Calculated properties

Compound; Symmetry; Case; Method; Remark; E_f [eV]
Al2NP; P3m1, trigonal; neutral aluminum vacancy (4-fold site), 36-atom cell, chemical potentials of the pure elements; DFT (LDA); doubtful: it includes the strain energy of another functional's geometry; 2.85
In3NAs2; P3m1, trigonal; neutral indium vacancy (next to 4 As), 24-atom cell, chemical potentials of the pure elements; DFT-PBE; doubtful: it includes the strain energy of another functional's geometry; 0.72
Zn3In2O6; R3m, rhombohedral; neutral oxygen vacancy (site 6 of 6), 33-atom cell, chemical potentials of the pure elements; DFT (r2SCAN); doubtful: it includes the strain energy of another functional's geometry; 4.53
GeSi8C3; Cm, monoclinic; neutral antisite germanium on the carbon sublattice (site 1 of 3), 36-atom cell, chemical potentials of the pure elements; DFT-PBE; -; 0.06
Pt8GeSi3; C2/m, monoclinic; neutral antisite germanium on the platinum sublattice (next to 2 Ge, 6 Pt and 2 Si), 24-atom cell, chemical potentials of the pure elements; r²SCAN+rVV10; doubtful: it includes the strain energy of another functional's geometry; 2.59
PtSSe; P21/m; neutral Pt vacancy, 24-atom cell, from the pure elements; rev-vdW-DF2; doubtful: it includes the strain energy of another functional's geometry; 2.55
Mg2TiGeO6; R3, rhombohedral; neutral antisite magnesium on the germanium sublattice, 40-atom cell, chemical potentials of the pure elements; DFT (LDA); doubtful: it includes the strain energy of another functional's geometry; 2.53
tetragonal PbTiO3; P4mm; neutral O vacancy (1-fold site), 30-atom cell, from the pure elements; DFT-PBE; -; 5.08
TiNbCN; P-6m2; neutral N vacancy (next to 1 Nb and 4 Ti), 36-atom cell, from the pure elements; DFT-PBEsol; -; 3.36
β-Ge3N4; -; neutral interstitial hydrogen atom, 28-atom cell, N-rich growth conditions; DFT (r2SCAN); doubtful: it includes the strain energy of another functional's geometry; 2.49
HfTe2; P-3m1; neutral Hf vacancy, 27-atom cell, Hf-rich; PBE+D3(BJ); -; 4.17
W4SSe7; P3m1; neutral H interstitial, 36-atom cell, from the pure elements; PBE+D3(BJ); -; 1.16
Sc2CSe; R3m; neutral Sc vacancy (7-fold site), 28-atom cell, from the pure elements; MACE-MPA-0 (machine-learned potential); -; 3.52
PtNi2; Immm; neutral Pt vacancy, 27-atom cell, Pt-rich; r²SCAN+rVV10; doubtful: it includes the strain energy of another functional's geometry; 1.82
ZnWO4; P2/c; neutral O vacancy (2-fold site), 24-atom cell, from the pure elements; DFT-PBEsol; -; 5.84
SiGe; Imm2; neutral Si vacancy (site 4 of 5), 50-atom cell, Ge-rich; DFT-PBE; -; 3.11
LiTi2O4; I41/amd; neutral Ti vacancy, 28-atom cell, from the pure elements; DFT (r2SCAN); -; 3.32
CdMnTe2; Cm, monoclinic; neutral tellurium self-interstitial, 32-atom cell, chemical potentials of the pure elements; DFT (LDA); doubtful: it includes the strain energy of another functional's geometry; 0.67
Ca2Mg4AsN3; Cm, monoclinic; neutral interstitial lithium atom, 50-atom cell, chemical potentials of the pure elements; PBE+D3(BJ); doubtful: it includes the strain energy of another functional's geometry; 0.26
WMoS2Se2; P-6m2, hexagonal; neutral antisite selenium on the sulfur sublattice, 24-atom cell, chemical potentials of the pure elements; optB88-vdW; doubtful: it includes the strain energy of another functional's geometry; 0.77
AgCu3As4S4; Pm; neutral S vacancy (site 2 of 4), 24-atom cell, from the pure elements; DFT-PBE; doubtful: it includes the strain energy of another functional's geometry; 1.73
Mg2SiGeO6; Cm; neutral O vacancy (site 6 of 6), 30-atom cell, from the pure elements; SevenNet-0 (machine-learned potential); -; 6.06
BaSrTi2O6; Cm, monoclinic; neutral oxygen self-interstitial, 30-atom cell, chemical potentials of the pure elements; DFT (r2SCAN); doubtful: it includes the strain energy of another functional's geometry; 1.93
Al4N3P; Pm, monoclinic; neutral aluminum vacancy (site 4 of 4), (001) biaxial strain ε = +1.5% (indexed on the ordered crystal's axes), 32 atoms per cell, elemental reference states; SevenNet-l3i5 (machine-learned potential); -; 4.17